First-principles data

compound  symmetry  method  volumetric mass density [g/cm3]  signed distance to the hull of all other phases (positive above) [meV/atom]  cohesive energy [eV per atom]
Li₂TlSb  No. 225  DFT-r2SCAN  6.45  38  2.42